- PbGeP2 in #122: PET-OMAD-S (machine-learned potential) (remark: doubtful: the cell is unstable against strain in DFT) elastic stiffness c11 104.3 GPa, elastic stiffness c12 63.14 GPa, elastic stiffness c13 37.66 GPa, elastic stiffness c33 31.47 GPa, elastic stiffness c44 12.12 GPa
- Cs2LiIrO6 in #225: GGA-PBEsol elastic stiffness c11 43.82 GPa, elastic stiffness c12 45.37 GPa, elastic stiffness c44 35.24 GPa
- BaLaNO in #160: GGA-PBEsol (remark: doubtful: the cell is unstable against strain in DFT) elastic stiffness c11 141.3 GPa, elastic stiffness c12 88.96 GPa, elastic stiffness c13 61.40 GPa, elastic stiffness c33 158.4 GPa, elastic stiffness c44 -3.54 GPa
- CuSc4AlTe8 in #111: PET-OMat-S (machine-learned potential) elastic stiffness c11 20.65 GPa, elastic stiffness c12 13.17 GPa, elastic stiffness c13 15.79 GPa, elastic stiffness c33 27.79 GPa, elastic stiffness c44 -8.29 GPa
- NbAg2Cu in #123: GGA-PBEsol (remark: doubtful: the cell is unstable against strain in DFT) elastic stiffness c11 140.4 GPa, elastic stiffness c12 167.8 GPa, elastic stiffness c13 111.7 GPa, elastic stiffness c33 182.4 GPa, elastic stiffness c44 42.37 GPa
- Mn2PtSn in #216: PET-OMat-S (machine-learned potential) (remark: not the ground state) elastic stiffness c11 39.28 GPa, elastic stiffness c12 70.73 GPa, elastic stiffness c44 58.59 GPa
- MgHgF4 in #123: BLYP (remark: doubtful: the cell is unstable against strain in DFT) elastic stiffness c11 129.8 GPa, elastic stiffness c12 105.9 GPa, elastic stiffness c13 65.68 GPa, elastic stiffness c33 212.8 GPa, elastic stiffness c44 -41.81 GPa
- Zn4NiAu in #123: MACE-MPA-0 (machine-learned potential) elastic stiffness c11 100.7 GPa, elastic stiffness c12 108.9 GPa, elastic stiffness c13 98.63 GPa, elastic stiffness c33 140.3 GPa, elastic stiffness c44 61.53 GPa
- Co4FeNi3 in #229: GGA-PBEsol (remark: doubtful: the cell is unstable against strain in DFT) elastic stiffness c11 178.8 GPa, elastic stiffness c12 238.3 GPa, elastic stiffness c44 157.8 GPa
- BaMgO2 in #129: rigid-ion Morse (force field) (remark: doubtful: the cell is unstable against strain in DFT) elastic stiffness c11 119.3 GPa, elastic stiffness c12 133.8 GPa, elastic stiffness c13 30.09 GPa, elastic stiffness c33 163.4 GPa, elastic stiffness c44 25.26 GPa
- TiPdNiSi in #216: MACE-MPA-0 (machine-learned potential) (remark: doubtful: the cell is unstable against strain in DFT) elastic stiffness c11 119.5 GPa, elastic stiffness c12 165.5 GPa, elastic stiffness c44 24.47 GPa
- K2RbPS4 in #121: GGA-PBEsol (remark: doubtful: the cell is unstable against strain in DFT) elastic stiffness c11 41.83 GPa, elastic stiffness c12 9.34 GPa, elastic stiffness c13 10.76 GPa, elastic stiffness c33 26.02 GPa, elastic stiffness c44 2.77 GPa
- TlBr2I in #194: MACE-MPA-0 (machine-learned potential) (remark: doubtful: it relaxed to a cell whose proportions differ from the given one's by over 8%) elastic stiffness c11 15.25 GPa, elastic stiffness c12 9.95 GPa, elastic stiffness c13 11.83 GPa, elastic stiffness c33 18.93 GPa, elastic stiffness c44 -1.47 GPa
- YPt2NiB in P4/mmm: PET-OMat-S (machine-learned potential) (remark: doubtful: the cell is unstable against strain in DFT) elastic stiffness c11 275.1 GPa, elastic stiffness c12 122.2 GPa, elastic stiffness c13 116.7 GPa, elastic stiffness c33 245.1 GPa, elastic stiffness c44 4.63 GPa
- Ni2AuGa in #225: GGA-PBEsol (remark: doubtful: the cell is unstable against strain in DFT) elastic stiffness c11 174.2 GPa, elastic stiffness c12 194.7 GPa, elastic stiffness c44 42.01 GPa
- MnRhPtIn in #216: PET-OMat-S (machine-learned potential) (remark: doubtful: the cell is unstable against strain in DFT) elastic stiffness c11 135.8 GPa, elastic stiffness c12 166.1 GPa, elastic stiffness c44 84.10 GPa
- Zr4MgSn in #97: PET-OMat-S (machine-learned potential) elastic stiffness c11 110.8 GPa, elastic stiffness c12 61.44 GPa, elastic stiffness c13 63.24 GPa, elastic stiffness c33 140.1 GPa, elastic stiffness c44 -59.38 GPa
- Pd3NiSi2 in #115: GGA-PBEsol elastic stiffness c11 261.9 GPa, elastic stiffness c12 138.7 GPa, elastic stiffness c13 137.0 GPa, elastic stiffness c33 282.6 GPa, elastic stiffness c44 53.39 GPa, direction-averaged Drude plasma frequency 6.219 eV
- AgCu in Pm-3m: PET-OMat-S (machine-learned potential) elastic stiffness c11 109.7 GPa, elastic stiffness c12 112.5 GPa, elastic stiffness c44 63.17 GPa
- Rb2ScInBr6 in #148: PET-OMAD-S (machine-learned potential) elastic stiffness c11 27.09 GPa, elastic stiffness c12 17.27 GPa, elastic stiffness c13 10.65 GPa, elastic stiffness c33 14.41 GPa, elastic stiffness c44 2.40 GPa, highest Γ-point phonon frequency of the simulation cell 222.0 1/cm
- MnTe2 in P-3m1: DFT-LDA elastic stiffness c11 84.71 GPa, elastic stiffness c12 24.39 GPa, elastic stiffness c13 32.44 GPa, elastic stiffness c33 56.86 GPa, elastic stiffness c44 17.83 GPa, Poisson's ratio from the Hill-averaged bulk and shear moduli 0.307
- Na2PtO2 in P-3m1: GGA-PBEsol (remark: doubtful: the cell is unstable against strain in DFT) elastic stiffness c11 45.49 GPa, elastic stiffness c12 97.37 GPa, elastic stiffness c13 11.87 GPa, elastic stiffness c33 37.38 GPa, elastic stiffness c44 3.25 GPa
- Co2STe in #115: GGA-PBEsol (remark: doubtful: the cell is unstable against strain in DFT) elastic stiffness c11 176.8 GPa, elastic stiffness c12 147.5 GPa, elastic stiffness c13 93.40 GPa, elastic stiffness c33 115.2 GPa, elastic stiffness c44 -50.05 GPa
- Au4GaAl3 in #123: GGA-PBEsol (remark: doubtful: the cell is unstable against strain in DFT) elastic stiffness c11 145.2 GPa, elastic stiffness c12 95.86 GPa, elastic stiffness c13 114.0 GPa, elastic stiffness c33 130.1 GPa, elastic stiffness c44 -28.84 GPa
- Nb3Ge2Sn in #156: PET-OMat-S (machine-learned potential) elastic stiffness c11 103.5 GPa, elastic stiffness c12 99.50 GPa, elastic stiffness c13 72.17 GPa, elastic stiffness c33 93.88 GPa, elastic stiffness c44 15.84 GPa
- MoGeSi in #189: PET-OMat-S (machine-learned potential) (remark: doubtful: the cell is unstable against strain in DFT) elastic stiffness c11 200.5 GPa, elastic stiffness c12 187.2 GPa, elastic stiffness c13 90.96 GPa, elastic stiffness c33 220.0 GPa, elastic stiffness c44 -144.0 GPa
- KAlO3 in #99: GGA-PBEsol (remark: doubtful: the cell is unstable against strain in DFT) elastic stiffness c11 109.3 GPa, elastic stiffness c12 77.52 GPa, elastic stiffness c13 47.67 GPa, elastic stiffness c33 70.51 GPa, elastic stiffness c44 24.47 GPa
- MgCrO4 in #141: PET-MAD-S 1.6 (machine-learned potential) (remark: doubtful: the cell is unstable against strain in DFT) elastic stiffness c11 193.2 GPa, elastic stiffness c12 62.82 GPa, elastic stiffness c13 70.84 GPa, elastic stiffness c33 184.2 GPa, elastic stiffness c44 -34.45 GPa
- Zn2InN in #194: PET-MAD-S 1.6 (machine-learned potential) (remark: doubtful: the cell is unstable against strain in DFT) elastic stiffness c11 132.9 GPa, elastic stiffness c12 87.73 GPa, elastic stiffness c13 42.08 GPa, elastic stiffness c33 125.9 GPa, elastic stiffness c44 -28.94 GPa
- SrCaGa in P4/nmm: PET-MAD-S 1.6 (machine-learned potential) elastic stiffness c11 20.16 GPa, elastic stiffness c12 29.77 GPa, elastic stiffness c13 21.72 GPa, elastic stiffness c33 37.98 GPa, elastic stiffness c44 14.19 GPa
- TaCuNi in #194: HSE06 hybrid DFT (remark: doubtful: the cell is unstable against strain in DFT) elastic stiffness c11 250.8 GPa, elastic stiffness c12 256.3 GPa, elastic stiffness c13 126.1 GPa, elastic stiffness c33 343.6 GPa, elastic stiffness c44 59.29 GPa
- AuInAg2 in #99: MACE-MPA-0 (machine-learned potential) elastic stiffness c11 72.77 GPa, elastic stiffness c12 75.42 GPa, elastic stiffness c13 70.28 GPa, elastic stiffness c33 122.4 GPa, elastic stiffness c44 26.17 GPa